Computed values

| Formula | Case | Method | Remark | N 1s XPS peak position on a binding-energy scale zeroed at the adsorbate-free surface's vacuum level and calibrated with one measured line [eV] | N 1s chemical shift referenced to the substrate's own N 1s line [eV] | N 1s XPS shift due to initial-state effects, measured from the substrate's own peak [eV] | Final-state component of the N 1s CLS (referenced to the substrate line) [eV] |
|---|---|---|---|---|---|---|---|
| clean β-Si₃N₄(0001) surface | surface N atom (bonded to 2 Si, and to O of the adsorbate; 0.3 Å below the adsorbate-free surface's top heavy atom) beside intact adsorbed O2, coverage 0.67 per nm² | r²SCAN ΔSCF on r²SCAN+rVV10 geometries | its lab check passed, but had no case like this; the surface is metastable, as it has a lower form; at best metastable, as a reacted form is lower | 405.22 | 2.58 | 2.68 | -0.10 |